Calculated properties

compound, symmetry, theory, shortest Fr–X distance (X in the first shell) [Å], maximum distance from Fr to its first-shell neighbors [Å]
Fr4NaAg3S4, C2/m, r2SCAN, 3.576, 4.170